Simulation summary

RPBE predicts that a (010)-oriented FeRh6Ga5 surface (#65) has a RPBE E_ads(H2, molecular) of -0.20 eV.
RPBE gives a (111)-oriented Mo3Pd13 surface (#38) a RPBE E_ads(H2, molecular) of -0.28 eV.